Calculated properties

[r2SCAN ΔSCF on r2SCAN+rVV10 geometries] adsorbate-free Pt(111), surface Pt atom (bonded to H and 9 Pt; level with the adsorbate-free surface's top heavy atom; one of 3 alike) beside the adsorbed product of the step SiH4 → SiH3* + H*, surface coverage 0.94 nm⁻² (remark: its lab check passed, but had no case like this; the program warned about the relaxation's electronic state; the product may have lower forms): binding energy of the Pt 4f7/2 photoemission line (zero at the Fermi level, calibrated using one measured line) = 70.85 eV, XPS chemical shift of Pt 4f7/2 from the substrate component = -0.21 eV, initial-state Pt 4f7/2 chemical shift referenced to the substrate signal = -0.41 eV, final-state contribution to the Pt 4f7/2 core-level shift relative to the substrate peak = 0.20 eV